First-principles data

RbSb₉SnSr₁₀ (Iba2, no. 45), temperature: 300 / Boltzmann equation in r2SCAN / mean relative phonon linewidth at 300 K (BTE, r2SCAN) 3.89 % / off-diagonal fraction κOD/κL at 300 K (BTE, r2SCAN) 57.50 %